Simulation summary

compound	space group	case	theory	magnetic moment of Ga at the transition state [Bohr magnetons]	relaxation volume at the saddle point [Å^3]	shortest Ga–Ti separation in the transition-state geometry [Å]	shortest Ga–Si separation in the transition-state geometry [Å]
Si3 Ti5	P63/mcm	migration of the gallium interstitial	r²SCAN	0	17.7	2.31	2.90